{"formula": "tetragonal Zn₂RuY", "sg": "I4/mmm", "xc": "HSEsol", "electronic DOS in a window of about ±0.2 eV centered on the Fermi energy [states/eV per atom]": 0.282, "avg. Fermi velocity vF [10⁵ m/s]": 7.813}
{"formula": "trigonal GaSiCN", "sg": "P3m1", "case": "using the AlSiCN cell parameters", "xc": "rMGGAC", "calculated band gap [eV]": 4.00}
{"formula": "beta-GaCo", "xc": "PBEsol", "electronic DOS in a window of about ±0.2 eV centered on the Fermi energy [states/eV per atom]": 0.706, "avg. Fermi velocity vF [10⁵ m/s]": 2.662, "directionally averaged bare plasma frequency [eV]": 4.241, "bulk resistivity × MFP, directional mean [10⁻¹⁶ Ω m²]": 13.86}
{"formula": "monoclinic IrTl₄O₄", "sg": "C2/m", "xc": "r²SCAN", "lowest ω_opt(Γ) (< 0 if imaginary) [cm^-1]": 42.66}
{"formula": "NaZrAsO5", "sg": "C2/c", "xc": "r2SCAN+rVV10", "calculated band gap [eV]": 3.83}
{"formula": "orthorhombic Co₂TaTiSi₂", "sg": "Amm2", "case": "ε_biax = -3.6% in the (010) plane, all other strains zero", "xc": "r²SCAN", "electronic DOS in a window of about ±0.2 eV centered on the Fermi energy [states/eV per atom]": 0.638, "strain energy [meV/atom]": 46.89, "average in-plane stress (σxx + σyy)/2 (tensile > 0) [GPa]": -17.48}
{"formula": "trigonal Sc₃As₂S", "sg": "P3̄m1", "case": "+3.6% (0001) biaxial strain", "xc": "HSE06", "calculated band gap [eV]": 0.00}
{"formula": "monoclinic BaAs₂", "sg": "C2/c", "xc": "PBEsol", "bulk modulus B0 [GPa]": 47}
{"formula": "LiHg2TlSe2S2", "sg": "C2", "xc": "PBEsol", "transverse acoustic velocity vT in polycrystalline form [km/s]": 1.416, "elastic Debye temperature θD [K]": 160.1}
{"formula": "trigonal ZnBeMgSe₃", "sg": "P3m1", "case": "+2.4% [11̄00]/[0001] shear strain", "xc": "r²SCAN", "remark": "without LO-TO splitting", "maximum zone-center phonon frequency (no LO-TO splitting) [cm^-1]": 517}
{"formula": "tetragonal BiHgNaS₄", "sg": "I4̄", "xc": "r²SCAN", "orientationally averaged effective hole mass (harmonic average) [mₑ]": 0.895}
{"formula": "cubic CdCu₃", "sg": "Pm3̄m", "xc": "MS-B86bl", "volume [Å³ per atom]": 13.5}
{"formula": "trigonal RhNaS₂", "sg": "P3̄m1", "case": "under uniaxial strain of +2% in the [112̄0] direction, other dimensions fixed", "xc": "PBEsol", "remark": "without LO-TO splitting", "maximum zone-center phonon frequency (no LO-TO splitting) [cm^-1]": 322}
{"formula": "TiTaW4", "sg": "Cmmm", "xc": "HSE06", "lowest ω_opt(Γ) (< 0 if imaginary) [cm^-1]": 147.0}
{"formula": "monoclinic CaSb₂S₃O", "sg": "Cm", "xc": "r2SCAN+D3(BJ)-ATM", "remark": "doubtful: it includes the strain energy of another functional's geometry", "ΔEf [eV per atom]": -1.14}
{"formula": "trigonal Ru₂Al₃", "sg": "P3̄m1", "xc": "r²SCAN", "electronic DOS in a window of about ±0.2 eV centered on the Fermi energy [states/eV per atom]": 0.339}